Computed values

Task: estimate the HSE06 hybrid DFT result for a neutral titanium vacancy (site 2 of 2) in monoclinic NbTi<sub>3</sub>O<sub>8</sub> [C2/m, no. 12] (36-atom simulation cell).
Answer: average DOS within approximately ±0.4 eV of the Fermi level 0.187 states/eV per atom

Q: What does MS-B86bl give for a calcium substitutional on lanthanum (site 1 of 3) in orthorhombic La<sub>5</sub>Ru<sub>2</sub>Ga [Fmmm, no. 69] (sublattice concentration 1/20)?
A: The average DOS within approximately ±0.4 eV of the Fermi level is 0.851 states/eV per atom.

Task: estimate the HSE06 hybrid DFT result for an arsenic substitutional on antimony (4-fold site) in orthorhombic Ba<sub>2</sub>Cu<sub>4</sub>GeSb<sub>3</sub> [C222, no. 21] (sublattice concentration 1/9).
Answer: average DOS within approximately ±0.4 eV of the Fermi level 0.288 states/eV per atom

Task: estimate the DFT (PBEsol) result for a neutral cobalt vacancy (10-fold site) in rhombohedral Y<sub>2</sub>Co<sub>17</sub> [R-3m, no. 166] (38-atom simulation cell).
Answer: average DOS within approximately ±0.4 eV of the Fermi level 1.134 states/eV per atom, spin polarisation of the electronic states near the Fermi level -62.93 %, net spin magnetisation per cell 48.75 μB and largest local magnetic moment (spin contribution) 1.705 μB

Q: What does r2SCAN meta-GGA give for tetragonal Y<sub>2</sub>PoTe [P4/mmm, no. 123]?
A: The average DOS within approximately ±0.4 eV of the Fermi level is 0.579 states/eV per atom and the alloy formation enthalpy from the Fm-3m parent compounds YPo and YTe is 9.948 meV/atom.

Q: What does SOGGA11 give for a bromine substitutional on nitrogen in trigonal molybdenum mononitride [P3m1, no. 156] (sublattice concentration 1/18)?
A: The average DOS within approximately ±0.4 eV of the Fermi level is 0.561 states/eV per atom.

Task: estimate the DFT-LDA result for L12 Ni<sub>3</sub>Ge [Pm-3m, no. 221].
Answer: average DOS within approximately ±0.4 eV of the Fermi level 0.701 states/eV per atom

Q: What does N12 give for trigonal CaMgRu<sub>2</sub>O<sub>6</sub> [P312, no. 149] (remark: not the ground state)?
A: The average DOS within approximately ±0.4 eV of the Fermi level is 0.544 states/eV per atom, the spin polarisation of the electronic states near the Fermi level is -2.11 %, the modulus of rigidity (Hill average) is 53.77 GPa, the polycrystalline Young's modulus (Hill) is 141.0 GPa, the maximum zone-centre phonon frequency ω<sub>max</sub> of the modelled cell is 672.2 1/cm and the largest local magnetic moment (spin contribution) is 0.664 μB.

Task: estimate the r2SCAN+D3(BJ) result for monoclinic Sc<sub>6</sub>Zr<sub>3</sub>SO<sub>2</sub> [C2/m, no. 12].
Answer: average DOS within approximately ±0.4 eV of the Fermi level 0.857 states/eV per atom and alloy formation enthalpy from the Cmmm parent compounds Sc<sub>2</sub>ZrO and Sc<sub>2</sub>ZrS 30.48 meV/atom

Task: estimate the vdW-DF2 result for tetragonal Y<sub>2</sub>PtCu<sub>4</sub>Ga<sub>3</sub> [P-4m2, no. 115].
Answer: average DOS within approximately ±0.4 eV of the Fermi level 0.530 states/eV per atom

Task: estimate the MS1 result for hP12-tungsten diboride [P6<sub>3</sub>/mmc, no. 194].
Answer: average DOS within approximately ±0.4 eV of the Fermi level 0.259 states/eV per atom

Task: estimate the GAM result for ε-FeSi-type nickel monosilicide.
Answer: average DOS within approximately ±0.4 eV of the Fermi level 0.331 states/eV per atom

Q: What does r2SCAN meta-GGA give for trigonal Ta<sub>3</sub>NbC<sub>2</sub>N<sub>2</sub> [P3m1, no. 156]?
A: The average DOS within approximately ±0.4 eV of the Fermi level is 0.541 states/eV per atom.

Q: What does OFR2 give for Pd3Au2Al [Cmmm]?
A: The average DOS within approximately ±0.4 eV of the Fermi level is 0.300 states/eV per atom.

Task: estimate the OFR2 result for a nitrogen substitutional on sulfur (site 6 of 8) in monoclinic Hf<sub>2</sub>ZrTaS<sub>8</sub> [Cm, no. 8] (sublattice concentration 1/16).
Answer: average DOS within approximately ±0.4 eV of the Fermi level 0.209 states/eV per atom

Task: estimate the BEEF-vdW result for monoclinic Ti<sub>4</sub>PbSiN<sub>2</sub> [P2/m, no. 10] (remark: doubtful: the cells may differ in a second way, such as a distortion that only some of them made, so their differences needn't come from the stated change).
Answer: average DOS within approximately ±0.4 eV of the Fermi level 0.591 states/eV per atom

Task: estimate the OFR2 result for a neutral calcium vacancy (next to 10 Ca and 2 Mg) in hexagonal Ca<sub>5</sub>Mg [P-62m, no. 189] (36-atom simulation cell).
Answer: average DOS within approximately ±0.4 eV of the Fermi level 1.095 states/eV per atom

Q: What does HSE06 hybrid DFT give for In6GaTe4Se3 [Cm]?
A: The average DOS within approximately ±0.4 eV of the Fermi level is 0.305 states/eV per atom.

Task: estimate the HSE06 hybrid DFT result for hexagonal SrAu<sub>2</sub>Ga [P6<sub>3</sub>/mmc, no. 194].
Answer: average DOS within approximately ±0.4 eV of the Fermi level 0.386 states/eV per atom

Task: estimate the r2SCAN meta-GGA result for tetragonal Y<sub>2</sub>CdGe<sub>2</sub> [P4/mbm, no. 127].
Answer: average DOS within approximately ±0.4 eV of the Fermi level 0.272 states/eV per atom

Task: estimate the r2SCAN meta-GGA result for a neutral manganese vacancy in cubic MnCo<sub>3</sub>Se<sub>4</sub> [P-43m, no. 215] (32-atom simulation cell).
Answer: average DOS within approximately ±0.4 eV of the Fermi level 0.588 states/eV per atom, spin polarisation of the electronic states near the Fermi level 15.20 %, net spin magnetisation per cell 46.72 μB and largest local magnetic moment (spin contribution) 4.160 μB

Task: estimate the vdW-DF2 result for In5Ga2As2Sb5 [R3m].
Answer: average DOS within approximately ±0.4 eV of the Fermi level 0.080 states/eV per atom

Task: estimate the vdW-DF2 result for an iron substitutional on ruthenium in tetragonal YRu<sub>4</sub>P<sub>2</sub> [P4<sub>2</sub>/mnm, no. 136] (sublattice concentration 1/16).
Answer: average DOS within approximately ±0.4 eV of the Fermi level 0.780 states/eV per atom, spin polarisation of the electronic states near the Fermi level -0.65 %, net spin magnetisation per cell 2.791 μB and largest local magnetic moment (spin contribution) 2.170 μB

Task: estimate the DFT-LDA result for a silicon substitutional on gallium in orthorhombic Ba<sub>2</sub>Pt<sub>3</sub>Ga [Pmm2, no. 25] (sublattice concentration 1/4).
Answer: average DOS within approximately ±0.4 eV of the Fermi level 0.500 states/eV per atom

Q: What does r2SCAN meta-GGA give for SrCr4Se8 [R-3m]?
A: The average DOS within approximately ±0.4 eV of the Fermi level is 0.387 states/eV per atom, the spin polarisation of the electronic states near the Fermi level is 69.46 % and the largest local magnetic moment (spin contribution) is 2.987 μB.

Q: What does HSE06+D3(BJ) give for Pt2BiSe3 [R-3m]?
A: The average DOS within approximately ±0.4 eV of the Fermi level is 0.347 states/eV per atom.

Q: What does MVS give for monoclinic Zr<sub>3</sub>TiSe<sub>2</sub>Te<sub>6</sub> [P2/m, no. 10]?
A: The average DOS within approximately ±0.4 eV of the Fermi level is 0.260 states/eV per atom.

Task: estimate the DFT-LDA result for an antimony substitutional on tantalum in tetragonal Ta<sub>4</sub>N<sub>5</sub> [I4/m, no. 87] (x_Sb = 25%).
Answer: average DOS within approximately ±0.4 eV of the Fermi level 0.262 states/eV per atom

Q: What does OFR2 give for a niobium substitutional on vanadium (12-fold site) in tetragonal V<sub>5</sub>Sb<sub>4</sub> [I4/m, no. 87] (sublattice concentration 1/15)?
A: The average DOS within approximately ±0.4 eV of the Fermi level is 0.737 states/eV per atom.

Task: estimate the DFT (PBEsol) result for a hafnium substitutional on lanthanum in rhombohedral perovskite LaCuO<sub>3</sub> (sublattice concentration 1/8).
Answer: average DOS within approximately ±0.4 eV of the Fermi level 0.299 states/eV per atom

Q: What does DFT-LDA give for Ni substituting for Al (11-fold site) in Cu2Al3 [P-3m1] (1 in 18)?
A: The average DOS within approximately ±0.4 eV of the Fermi level is 0.247 states/eV per atom.

Task: estimate the r2SCAN+rVV10 result for a neutral germanium vacancy (site 1 of 2) in orthorhombic Mn<sub>2</sub>FeGe<sub>3</sub> [Cmmm, no. 65] (36-atom simulation cell).
Answer: average DOS within approximately ±0.4 eV of the Fermi level 0.405 states/eV per atom, spin polarisation of the electronic states near the Fermi level -19.80 % and largest local magnetic moment (spin contribution) 2.774 μB